- wurtzite ZnO [P63mc], Li on Zn's site next to a vacancy of Zn, charge -2, spin 1/2, about C1 symmetry, nucleus: Zn with 4 O at 1.95 to 1.97 Å, 1.97 Å from the atom with the most spin: HSE (remark: the isotropic part lacks core polarization) isotropic hyperfine coupling constant of ⁶⁷Zn -20.8 MHz, ⁶⁷Zn dipolar hyperfine coupling T (A∥ = a<sub>iso</sub> + 2T) -1.72 MHz
- InGaZnO4 [P2/m], Sn on In's site next to a vacancy of Zn, Ga and Zn ordered in rows, charge 0, spin 1/2, on the In site with 6 O at a mean 2.19 Å, about C1 symmetry, nucleus: Zn with 4 O at 1.97 to 1.99 Å, 1.99 Å from the atom with the most spin: r²SCAN on HSE06 geometries (remark: this charge is never the stable one; the isotropic part lacks core polarization) isotropic hyperfine coupling constant of ⁶⁷Zn -16.4 MHz, ⁶⁷Zn dipolar hyperfine coupling T (A∥ = a<sub>iso</sub> + 2T) -1.64 MHz